Calculated properties

TiAsTe (Immm, #71), (010) slab / r²SCAN+rVV10 / work function 5.0 eV
AgSn<sub>2</sub>Te<sub>3</sub> (Immm, #71), (010) slab / r²SCAN / work function 4.6 eV